Compound; Space group; Theory; Remark; Result
Si4Y2Zr3; P2_1/c; DFT-r2SCAN; metallic, and in good metals electrons carry most of the heat; "electronic thermal conductivity from the Wiedemann–Franz law at room temperature 9.4 W/m-K; bulk/shear modulus ratio 1.52; speed of sound (longitudinal) 6.48 km s⁻¹; v_t 3.84 km s⁻¹; Debye velocity 4.25 km s⁻¹; Θ_D 464 K; κ_min 1.1 W/m-K"
Nb2RuZr; Immm; DFT-r2SCAN; -; calculated bandgap 0.00 eV